{"compound": "Sb4V5", "space_group": "I4/m", "method": "r2SCAN", "remark": "without LO-TO splitting", "highest zone-center phonon frequency [cm⁻¹]": 280}
{"compound": "CaN2SrZn", "space_group": "I4mm", "system": "electrons in the conduction band", "method": "HSE06+SOC", "Seebeck coefficient at 300 K (doping 1e+18 per cm³) [μV/K]": -401, "Seebeck coefficient at 300 K (doping 1e+19 per cm³) [μV/K]": -222, "Seebeck coefficient at 300 K (doping 1e+20 per cm³) [μV/K]": -145, "Seebeck coefficient at 300 K (doping 1e+21 per cm³) [μV/K]": -89}
{"compound": "ordered Ba0.5Sr0.5Te", "space_group": "R-3m", "method": "r2SCAN+rVV10", "highest phonon frequency [cm-1]": 157, "highest longitudinal phonon frequency at gamma [cm-1]": 157, "mean phonon frequency [cm-1]": 90, "Debye temperature of the mean phonon frequency [K]": 172, "widest phonon gap [cm-1]": 0, "zero point energy [meV/atom]": 16.7}
{"compound": "tin sesquiselenide (Sn2Se3)", "space_group": "P-3m1", "method": "r2SCAN", "electron phonon coupling lambda": 0.74, "three lowest branches share of lambda [%]": 43, "superconducting temperature [K]": 2.7, "superconducting temperature anisotropic [K]": 2.9, "superconducting temperature by McMillan's formula [K]": 3.0, "superconducting temperature by Allen and Dynes formula [K]": 3.1}
{"compound": "AuLa3O6", "space_group": "P2/m", "system": "electrons in the conduction band", "method": "HSE06+SOC", "Seebeck coefficient at 600 K (doping 1e+18 per cm³) [μV/K]": -641, "Seebeck coefficient at 600 K (doping 1e+19 per cm³) [μV/K]": -444, "Seebeck coefficient at 600 K (doping 1e+20 per cm³) [μV/K]": -250, "Seebeck coefficient at 600 K (doping 1e+21 per cm³) [μV/K]": -87}
{"compound": "HfPV", "space_group": "Pnma", "method": "r2SCAN", "nearest neighbours (V–P) [Å]": 2.42, "nearest neighbours (Hf–P) [Å]": 2.64}
{"compound": "Rb2SiAs2", "space_group": "Ibam", "system": "at 300 K", "method": "r2SCAN+rVV10", "lattice thermal conductivity within one 100 nm grain (a) [W/(m K)]": 0.75, "lattice thermal conductivity within one 100 nm grain (b) [W/(m K)]": 0.66, "lattice thermal conductivity within one 100 nm grain (c) [W/(m K)]": 2.1}
{"compound": "CdNa2Sb2Yb", "space_group": "Pmc21", "system": "electrons in the conduction band", "method": "HSE06+SOC", "highest power factor over relaxation time (with a coefficient of at least 100 microvolt per K, 300 K) [×10¹⁰ W/(m K² s)]": 6.6, "highest power factor over relaxation time (with a coefficient of at least 100 microvolt per K, 600 K) [×10¹⁰ W/(m K² s)]": 22}